Calculated properties

With r²SCAN+U, we obtain for CoBrCl (I212121) an elastic shear modulus of 6 GPa and an elastic modulus (E) of 14 GPa. Calculations on Re<sub>2</sub>Ru<sub>3</sub>Ir<sub>7</sub> (Amm2, orthorhombic) with r2SCAN yield an elastic shear modulus of 197 GPa and an elastic modulus (E) of 505 GPa. With r2SCAN, we obtain for Sc<sub>4</sub>Pt<sub>4</sub>BiSb<sub>3</sub> (P-43m, cubic) an elastic shear modulus of 57 GPa and an elastic modulus (E) of 148 GPa. Calculations on TcMn<sub>4</sub>Os<sub>3</sub> (P-6m2, hexagonal) with r2SCAN yield an elastic shear modulus of 96 GPa and an elastic modulus (E) of 250 GPa.